First-principles data

As1 Au6 Si1 Sr2 (Pmmn); r2SCAN; minimum Au–Si interatomic distance 2.37 Å; minimum Au–As interatomic distance 2.48 Å; minimum Sr–As interatomic distance 3.32 Å
NdCuGe2 (Cmcm); r2SCAN; free-carrier plasma energy without interband screening 3.59 eV; lowest unscreened intraband plasma energy over electric-field directions 2.72 eV; lowest volume plasmon energy Ep 15.14 eV; −Re(ε)/Im(ε) at a wavelength of 633 nm 0.17; total solar absorptance of an opaque surface 39 %; VLT (10 nm film) 22 %
ScCmO4 (P4/mmm); r2SCAN; electronic DOS at the Fermi energy 0.31 per eV per atom
Li2PtF6 (lithium platinum fluoride) (P4_2/mnm); r2SCAN; first-order pressure coefficient of the electronic gap 15.1 meV/GPa; theoretical band gap volume deformation potential -0.86 eV; theoretical slope of the minimum direct gap vs. ln(V/V0) -1.16 eV; bulk modulus (K) 57.2 GPa
Gd1 S4 Si1 Tl1 (P2_1); r2SCAN+rVV10; valence-band hole effective mass at an angle of 11° to c 0.57 mₑ; hole effective mass at 11° from the normal to the bc plane 2.5 mₑ; hole effective mass along the b axis 4.6 mₑ
Ca2RhSnGe (C2/m); r2SCAN; imaginary part of the interband dielectric function at 3 eV 9.9; imaginary part of the interband dielectric function at 5 eV 6.5
RhF3 (Fd-3m); r2SCAN; 4d orbital population per Rh atom (occupied states) 7.0; centroid of the occupied Rh 4d PDOS (E_VBM = 0) -2.30 eV; 2p orbital population per F atom (occupied states) 5.5; centroid of the occupied F 2p PDOS (E_VBM = 0) -4.99 eV
CaLaPuN3 (calcium lanthanum plutonium nitride) (P2_1/m); r2SCAN; electron density-of-states effective mass 1.0 mₑ; conduction-band effective DOS at room temperature 2.6e+19 cm⁻³; splitting between the lowest CB and the next like-spin CB 0.00 eV; energy offset to the CBM of the other spin channel 0.25 eV; valence-band hole effective mass 1.5 mₑ; mh* (DOS) 2.0 mₑ
Pu3F8 (plutonium fluoride) (Pm-3m); r2SCAN+U; average Bader volume per Pu atom 19.4 Å^3; average Bader volume per F atom 15.4 Å^3
intermetallic SrFe2Ga9 (P6/mmm); r2SCAN; magnetization M 0.00 μ_B/atom
Nb6CP2 (C2/m); r2SCAN; 4d orbital population per Nb atom (occupied states) 4.2; barycentre of the filled part of the Nb 4d band referenced to the Fermi energy -2.82 eV; 2p orbital population per C atom (occupied states) 3.2; barycentre of the filled part of the C 2p band referenced to the Fermi energy -4.51 eV; 3p orbital population per P atom (occupied states) 3.5; barycentre of the filled part of the P 3p band referenced to the Fermi energy -5.00 eV
Ni4 O12 P3 Rb1 (Pnnm); r2SCAN+U; hole effective mass along the c axis 0.91 mₑ; hole effective mass along the b axis 38 mₑ
Ca2V2O7 (calcium vanadium oxide) (C2/m); r2SCAN; average Bader volume per Ca atom 12.6 Å^3; average Bader volume per V atom 7.4 Å^3; average Bader volume per O atom 17.4 Å^3
ordered Cd0.25Zn0.75Se (P-4m2); r2SCAN+rVV10; electron density-of-states effective mass 0.12 mₑ; conduction-band effective DOS at room temperature 1e+18 cm⁻³; ΔE to next CB 1.62 eV; valence-band hole effective mass 0.67 mₑ; mh* (DOS) 1.4 mₑ; effective density of states in the valence band at room temperature 4.1e+19 cm⁻³
Ca4CdTe5 (calcium cadmium telluride) (R-3m); r2SCAN+rVV10; theoretical lowest direct bandgap including spin-orbit interaction 2.06 eV
ZnScInSe3 (zinc scandium indium selenide) (Cmcm); r2SCAN+rVV10; C11 88.8 GPa; C12 24.0 GPa; C13 16.6 GPa; C22 45.4 GPa; C23 13.8 GPa; C33 92.1 GPa
Ba2LuCu3O6 (barium lutetium copper oxide) (P4/mmm); r2SCAN; energy separation to the next valence band of the same spin 0.00 eV
In2 Se3 Si1 (P-1); r2SCAN+rVV10; me* 0.56 mₑ
intermetallic CoNiIr2 (I-4m2); r2SCAN; plasma energy ħω_p 3.27 eV; Fermi velocity vF (rms) 2.74 ×10⁵ m/s; ρ0 × λ 13.6 ×10⁻¹⁶ Ω m²; lowest plasma frequency ωp 3.02 eV; maximum plasma energy ħω_p 3.39 eV; ρ × λ (best axis) 13.1 ×10⁻¹⁶ Ω m²
intermetallic Mg6Ga3Sn (P2_1/c); r2SCAN; volume 21.3 Å³/atom
Cs2MgH4 (cesium magnesium hydride) (Pnma); r2SCAN+SOC; spin splitting ΔEVB 0.00 meV; valence-band spin-splitting coefficient α 0.00 eV Å; conduction-band spin splitting Δc 0.00 meV; conduction band spin splitting parameter αc 0.00 eV Å
intermetallic Ca2Rh2Zn (C2/c); r2SCAN; C44 28.9 GPa; C55 37.7 GPa; C66 22.6 GPa; C15 -15.3 GPa; C25 3.1 GPa; C35 -5.3 GPa
Al1 Cs1 Po2 (C2/c); r2SCAN+rVV10; electron density-of-states effective mass 1.3 mₑ; conduction-band effective DOS at room temperature 3.7e+19 cm⁻³; ΔE to next CB 0.41 eV; valence-band hole effective mass 0.72 mₑ; mh* (DOS) 1.1 mₑ; effective density of states in the valence band at room temperature 2.9e+19 cm⁻³
Ge2As2O7 (P-1); r2SCAN shifted to the HSE06 gap; direct absorption edge (α = 1 μm⁻¹) 5.39 eV; theoretical absorption onset energy minus bandgap 0.14 eV; direct absorption edge (α = 10 μm⁻¹) 5.58 eV; α_dir(589 nm) 0.00 per μm; theoretical maximum power conversion efficiency of a 0.5 μm thick solar cell from direct absorption 0.0 %
Cl2 Np1 Se2 (C2/m); r2SCAN+rVV10; formation energy relative to the convex hull 73 meV per atom; E_coh 4.20 eV/atom; theoretical density 5.54 g/cc; energy of formation including the spin-orbit interaction -1.595 eV/atom
Ni5AlB2 (Immm); r2SCAN; plasma energy ħω_p 4.18 eV; Fermi velocity vF (rms) 3.99 ×10⁵ m/s; ρ0 × λ 12.6 ×10⁻¹⁶ Ω m²; lowest plasma frequency ωp 3.11 eV; maximum plasma energy ħω_p 5.15 eV; ρ × λ (best axis) 9.47 ×10⁻¹⁶ Ω m²
Cs4NaNp3O12 (cesium sodium neptunium oxide) (I4/mmm); r2SCAN+U; formation energy relative to the convex hull 15 meV per atom; theoretical density 6.99 g/cc
Ca2LaUO6 (calcium lanthanum uranium oxide) (Pc); r2SCAN+U; U-projected spin moment magnitude from a calculation with spin-orbit coupling 0.82 μ_B; total spin magnetic moment with spin-orbit coupling 0.95 μB per formula unit
LuVF6 (lutetium vanadium fluoride) (C2/m); r2SCAN+U; electron mass parallel to the b-axis 6.5 mₑ; electron effective mass at 9° from the c axis 7.0 mₑ; electron effective mass at 9° from the normal to the bc plane 13 mₑ
Ca2MgNpO6 (calcium magnesium neptunium oxide) (P2_1/c); r2SCAN+U; formation energy relative to the convex hull 12 meV per atom; theoretical density 5.74 g/cc
Ni2RuInC (P4/mmm); r2SCAN; 5p orbital population per In atom (occupied states) 2.2; barycentre of the filled part of the In 5p band referenced to the Fermi energy -4.11 eV; 2p orbital population per C atom (occupied states) 3.4; barycentre of the filled part of the C 2p band referenced to the Fermi energy -5.81 eV
YTiAs (yttrium titanium arsenide) (P4/nmm); r2SCAN; ⟨q_Bader⟩(Y) 1.42 e; ⟨q_Bader⟩(Ti) 0.69 e; ⟨q_Bader⟩(As) -2.10 e